First-principles data

With transition-state theory with Eckart tunneling on PW6B95-D3(BJ)//ωB97X-D3(BJ), we obtain for the gas-phase oxidative insertion of Rh(cod)(acac) into Si2H6 to form Rh(SiH3)2(cod)(acac) (acac: acetylacetonate, cod: 1,5-cyclooctadiene) (remark: the same calculation in ωB97M-V missed its lab check on rates; may be far slower at low pressure) a log10(k_∞/cm³ molecule⁻¹ s⁻¹) at 100 °C of -20.9, a log10(k_∞/cm³ molecule⁻¹ s⁻¹) at 200 °C of -19.7, a log10(k_∞/cm³ molecule⁻¹ s⁻¹) at 300 °C of -18.9 and a log10(k_∞/cm³ molecule⁻¹ s⁻¹) at 400 °C of -18.3.
With r2SCAN+rVV10, we obtain for tetragonal (P42/nmc) ZrO2 with Ga on 12.5% of the cation sites and F on 6.25% of the anion sites (stress-free, one quasi-random Zr28Ga4O60F4 cell) (remark: this method missed its lab check; the tetragonal cell is distorted, and is tetragonal only on average) an ε_r^S (static, mean) of 33.2, a lowest principal clamped static permittivity ε^S of 18.4, a middle principal static relative permittivity at fixed strain of 40.1 and a highest principal static k value at fixed strain of 41.3.
With HSE06, we obtain for vanadium (V, which isn't a vacancy) on Si's site in α-quartz SiO2 (P3221) (net spin 1 μB at charge 0 and 2 μB at charge -1) (remark: such energies were too low in their lab check) an E_em^vert (e⁻ capture, initial q = 0) of 1.60 eV, a vertical absorption energy for exciting an electron from the defect at charge -1 to the conduction band of 4.20 eV, a vertical PL energy, valence band hole captured by the defect at q = -1 of 3.62 eV and a vertical hole photoionization energy of the defect in charge state 0 of 6.23 eV.
With B3LYP-D4/C-PCM, we obtain for the first transition state in the aqueous cleavage of the Si-Si bond of Si(SiH3)(PH2)(OH)-SiH3 (a cluster model of silicon with phosphorus) by F⁻ (3 further explicit waters, etchant at 1 mol/L, associative path; at this point: Si-F forms) a Si–Si distance to the leaving group of 2.347 Å, an abs(ν_imag) of 90 cm⁻¹, a length of the forming Si–F bond of 2.221 Å and an angle θ between the incipient bond and the bond to the leaving group (LG) of 76 °.
Calculations on the gas-phase dissociation RuCpCl(CO)⁺ → RuCp(CO) + Cl⁺ with ωB97M-V//ωB97X-D3(BJ) (remark: not checked against measurements) yield an E_diss at 0 K of 9.17 eV.
With PBEsol ΔSCF on r2SCAN+rVV10 geometries, we obtain for a surface In atom (bonded to 4 O, and to O of the adsorbate; 1.2 Å below the adsorbate-free surface's top heavy atom) beside reacted hexafluoroacetylacetone (enol) (split into C5HF6O2 (on In and Zn) and H (on O)) on bare non-crystalline InGaZnO4 (coverage 0.86 per nm²) (remark: its lab check passed, but had no case like this; one small patch, and a learned potential made the glass; other products may be lower) an In 3d5/2 BE shift from the substrate signal of 0.54 eV.
With ωB97M-V//ωB97X-D3(BJ), we obtain for the gas-phase dissociation WClBr⁺ → WCl + Br⁺ (remark: not checked against measurements) an E_diss at 0 K of 7.57 eV.
With binary-encounter-Bethe (BEB) theory on Hartree-Fock orbitals with an ωB97M-V threshold, we obtain for gaseous Mo(cod)(CO)3 (name: tricarbonyl(1,5-cyclooctadiene)molybdenum) (remark: not checked against measurements; Hartree-Fock's electronic state may differ from DFT's) an electron-impact TICS at 8 eV of 0.273 Å², an electron-impact TICS at 10 eV of 1.48 Å², an electron-impact TICS at 12 eV of 2.89 Å², an electron-impact TICS at 15 eV of 5.28 Å², an electron-impact TICS at 20 eV of 11.0 Å² and an electron-impact TICS at 30 eV of 20.8 Å².
With transition-state theory on rev-vdW-DF2//r2SCAN+rVV10, we obtain for the reaction Mo(CO)6 → Mo(CO)6* (between the inhibitors) at a full inhibitor layer of trimethylamine (bound by NMe3 → C3H8N* + ½ H2; 3.3 per nm²) on clean Mo(110) (1.54 nm² cell, gas at 10 Pa) (remark: not checked against measurements; from a constrained structure, not a true saddle; the top may be a constrained point on the way into the layer; with estimated vibrations) a log10 of the surface reaction rate constant relative to the adsorbed state, k in s⁻¹, T = 250 °C of 7.9.
Calculations on the oxidative attack of aqueous HO2⁻ on the Ge–Si bond of the Ge(SiH3)(OH)2–SiH3 cluster model of SiGe (1 further explicit water, etchant at 1 mol/L, multistep oxidation) with ωB97M-V/SMD//B3LYP-D4 (remark: this method missed its lab check; the change with temperature is unreliable; with so few waters the separated reactants lie too high, so the etchant seems too reactive; ωB97M-V's barriers for Ge and SiGe are far above those from measured etch rates) yield a maximum Gibbs energy rise from the reactants or any minimum to a later transition state at 80 °C of 37.1 kJ/mol and a log10 of the Eyring rate constant per bond (s⁻¹) at 80 °C and 1 M etchant of 7.4.
With r2SCAN, we obtain for H_i-Ge_Si in β-Si3N4 (charge -1) (remark: such values missed their lab check) a N 1s initial-state CLS (binding-energy scale, perfect-crystal reference) of one atom at a distance of 1.7 Å from the defect centre of -1.13 eV, an initial-state N 1s core-level binding-energy shift relative to the perfect crystal, averaged over 2 atoms 1.8 Å from the defect center of -1.17 eV, a N 1s initial-state CLS (binding-energy scale, perfect-crystal reference) of one atom at a distance of 2.2 Å from the defect centre of -0.91 eV, an initial-state Si 2p core-level binding-energy shift relative to the perfect crystal, averaged over 2 atoms 2.8 Å from the defect center of -0.68 eV, an initial-state Si 2p core-level binding-energy shift relative to the perfect crystal, averaged over 4 atoms 3.0 Å from the defect center of -0.73 eV and a Si 2p initial-state CLS (binding-energy scale, perfect-crystal reference) of one atom at a distance of 3.2 Å from the defect centre of -0.65 eV.
Calculations on gaseous IrHF (name: fluorohydridoiridium) with PBE0-D3(BJ)//ωB97X-D3(BJ) (remark: not checked against measurements; a ground state's spin is unsure) yield a vertical IP of 9.50 eV, an adiabatic ionization potential of 9.34 eV and an adiabatic electron affinity of 2.51 eV.
Calculations on an isolated pair of neutral O and Mg atoms (lowest electronic state found, classical scattering by the repulsive part of the potential, by centre-of-mass energy) with scalar-relativistic PBE0 (remark: not checked against measurements) yield a σ_m at 100 eV of 1.85 Å², a σ_m at 300 eV of 0.925 Å², a σ_m at 1000 eV of 0.401 Å² and a σ_m at 3000 eV of 0.152 Å².
With B3LYP-D4/C-PCM, we obtain for the fifth transition state in the aqueous oxidation of the Ge-Si bond of Ge(OH)3-SiH3 (a cluster model of SiGe) by H2O2 (3 further explicit waters, etchant at 1 mol/L, multistep oxidation; at this point: Ge-O forms, O-O breaks and H transfer) a d(Ge–Si) for the bond to the leaving group of 4.877 Å, an abs(ν_imag) of 466 cm⁻¹, a length of the forming Ge–O bond of 2.138 Å and an angle θ between the incipient bond and the bond to the leaving group (LG) of 104 °.
With ωB97X-D3(BJ), we obtain for the reactant complex of the gas-phase ligand exchange SiH3N(CH3)2 + AlH3 → SiH4 + AlH2(N(CH3)2) (singlet) a Si–N distance (bond broken in the reaction) of 1.79 Å, a MBO of the Si–N bond that breaks in the reaction of 0.89, an Al–H distance (bond broken in the reaction) of 1.61 Å, a MBO of the Al–H bond that breaks in the reaction of 0.93, a Si–H separation for the bond created by the reaction of 2.98 Å and a MBO of the Si–H bond that forms in the reaction of 0.03.
With RPBE on rescaled r2SCAN geometries, we obtain for a free-standing 0.72 nm thick (100) film of NiAl (Pm-3m) (5 atomic layers, both faces Al-terminated, with 6.1 Cl atoms/nm² adsorbed in an ordered layer on the top face, 300 K, current along [011]) (remark: not checked against measurements; for the clean film: a slightly lower magnetic state may exist) a ballistic conductance relative to the clean film along the same crystal direction of 0.659.
With r2SCAN, we obtain for an O atom (bonded to 1 Ga and 3 Zn; 3.66 Å from the defect) at an O vacancy (charge +2; the missing O was bonded to 1 In, 1 Ga and 2 Zn; nearest metals Ga at 2.0 Å, Zn at 2.1 Å, Zn at 2.6 Å, In at 2.7 Å and Zn at 3.2 Å) in amorphous In-Ga-Zn oxide (In:Ga:Zn = 1:1:4) (remark: such values missed their lab check; a learned potential made the glass; includes a lasting rearrangement of the glass) a ¹⁷O quadrupolar coupling constant C_Q of 2.06 MHz and an asymmetry parameter of the nuclear quadrupole interaction of 0.80.
Calculations on the surface reaction CNH2_ads → NH2_ads + C_ads at the Al-terminated (110) surface of Al3Ta with r2SCAN+rVV10//rev-vdW-DF2 (remark: the same calculation in rev-vdW-DF2 missed its lab check) yield a forward barrier E_a,fwd, referenced to the adsorbed reactant of 0.85 eV.
Calculations on the gas-phase dissociative electron attachment e⁻ + Ru(NH2)3 → Ru(NH2)2 + NH2⁻ with ωB97M-V//ωB97X-D3(BJ) (remark: not checked against measurements; a ground state's spin is unsure) yield a thermodynamic threshold energy at 0 K of 2.60 eV.
Calculations on tetragonal MoSi2 (I4/mmm, #139) (C11b structure, under a constant hydrostatic tension of 2 GPa, in tension along [100], other stresses relaxed, stress and strain counted from the hydrostatic state) with r2SCAN (remark: past the first instability in r2SCAN) yield a lateral strain in the [010] direction at 15% elongation of -2.9 %, a lateral strain in the [010] direction at 16.6% elongation of -3.5 %, a lateral strain in the [010] direction at 17.5% elongation of -4.1 %, a lateral strain in the [010] direction at 18.1% elongation of -4.5 %, a lateral strain in the [010] direction at 18.8% elongation of -5.4 % and a lateral strain in the [010] direction at 20% elongation of -7.2 %.
Calculations on the (32-51) twin boundary in hcp Hf with RPBE (remark: not checked against measurements) yield a work of separation of 2.70 J m⁻².
Calculations on the isolated neutral C–Te diatomic system (lowest electronic state found, head-on collision, by centre-of-mass energy) with scalar-relativistic LDA (remark: not checked against measurements) yield a classical turning point at 1000 eV of 0.4326 Å and a classical turning point at 3000 eV of 0.2742 Å.
Calculations on cubic SrPtGe (P2_13, #198) (r2SCAN structure) with LAK yield a mean Fermi velocity v_F of 6.33 ×10⁵ m/s.
With rev-vdW-DF2, we obtain for the reaction Ir(EtCp)(cod)* → Ir(cyclo[C(CHCH3)CHCHCHCH])(cod)* + H* on Ir(111) precovered with 3.7 NH per nm² (1.61 nm² cell, cod: 1,5-cyclooctadiene) (remark: this method missed its lab check on clean surfaces' barriers; the search may have missed a lower arrangement of the layer) a forward barrier E_a,fwd, referenced to the adsorbed reactant of 1.00 eV.
With harmonic transition-state theory on RPBE//rev-vdW-DF2, we obtain for the reaction CH2C* + O* → CHC* + OH* on the Rh(111) surface a log10 of the site-normalized forward rate constant in s⁻¹ at unit coverages, 200 °C of -2.2, a log10 of the site-normalized forward rate constant in s⁻¹ at unit coverages, 300 °C of 0.5, a log10 of the site-normalized forward rate constant in s⁻¹ at unit coverages, 400 °C of 2.5 and a lg(k_rev/s⁻¹) at 300 °C, site-normalised, unit coverages of 6.5.
Calculations on gaseous Ti(C5Me5)(OMe) (name: methoxo(pentamethylcyclopentadienyl)titanium) with r2SCAN-D4//ωB97X-D3(BJ) (remark: not checked against measurements; a ground state's spin is unsure; more diffuse functions might bind the anion more) yield an adiabatic electron affinity of 0.13 eV and a vertical detachment energy of the anion of 0.11 eV.
Calculations on Ag on W's site in amorphous W2C (mean over sites) with PBEsol on r2SCAN geometries (remark: not checked against measurements; a learned potential made the glass) yield a site-substitution energy against elemental bulk Ag and W of 1.80 eV.
With HSE06, we obtain for the point defect W_Hf in monoclinic HfO2 (charge -1, spin 3/2, about C1 symmetry, nucleus: O with 3 Hf at 2.12 to 2.26 Å and 1 W at 2.22 Å, 2.22 Å from the atom with the most spin) a p-orbital spin population in the atom's PAW sphere of 0.018 electrons.
Calculations on gaseous FeO(OH)⁻ (quintet, anion of: hydroxooxoiron) with ωB97X-D3(BJ) yield a ZPVE of 0.380 eV.
With HSE06, we obtain for O on Se's site in free-standing monolayer 2H-MoSe2 (remark: a lower bound, as the guest's own compounds aren't counted; not checked against measurements) a neutral defect formation energy (Mo-rich, O from O2 gas) of -2.30 eV and a neutral defect formation energy (Se-rich, O from O2 gas) of -1.15 eV.
With r2SCAN with semicore states, we obtain for an In atom (bonded to 6 O at 2.14 to 2.27 Å) in amorphous In-Ga-Zn oxide (In:Ga:Zn = 3:1:2) (defect-free, quenched sample 1) (remark: such values missed their lab check, which had only other elements; a learned potential made the glass) an indium-115 quadrupolar coupling C_Q of 124 MHz.
With rev-vdW-DF2//r2SCAN+rVV10, we obtain for the reaction Al(acac)3* → Al vacancy + Al(acac)3(g) at a top Al atom (originally bonded to 2 O and 2 F) on amorphous Al2O3 with 7.2 F per nm² (1.11 nm² cell) (remark: not checked against measurements; a state may be metastable; crowded by its periodic images; one patch of a glass that a learned potential made; the surface is metastable, as it has a lower form) an etch product desorption energy of 1.88 eV.